crystal  symmetry  case  method  remark  result
Mg3Au  P-3c1  relaxed using the r2SCAN functional  PBEsol + Boltzmann transport with a constant relaxation time  the same calculation in r2SCAN missed its lab check on Hall coefficients for a constant mean free path; a component's sign depends on the scattering that is assumed  initial slope dρ_H/dB of the ordinary Hall resistivity for B ∥ a at 295 K (negative if electron-like) 1.40 ×10⁻¹⁰ m³/C; ordinary part of the weak-field Hall coefficient at 295 K for H//c (RH < 0 if electron-like) 0.260 ×10⁻¹⁰ m³/C; direction-averaged initial slope dρ_H/dB of the ordinary Hall resistivity at 295 K (negative if electron-like) 1.02 ×10⁻¹⁰ m³/C
a single Zn adatom on bare TiN(100)  -  -  RPBE  the same calculation in r2SCAN+rVV10 missed its lab check on metal adatoms; the program warned about an electronic state  adatom adsorption energy, E_ads = E(slab+atom) − E(slab) − E(atom) -0.026 eV
α-Al2O3  R-3c  C–H complex (C(O)–H(i)), charge +3, C1 symmetry, local vibrational mode: the 3rd highest of 4, a bend or wag of H across its bond to C  RPBE at r2SCAN's lattice  -  harm. freq. 1233 cm-1
O dangling bond (backed by one Ge) near the interface of GeO2 on Ge(001)  -  5.0 Å into the amorphous GeO2 from interface 2, total charge 0, reaction: O-H → bare O + H on a nearby anion  HISS  one path at one site in one model; not checked against measurements  energy barrier from the initial state to the transition state 2.17 eV; reverse reaction barrier 0.22 eV; reaction energy 1.95 eV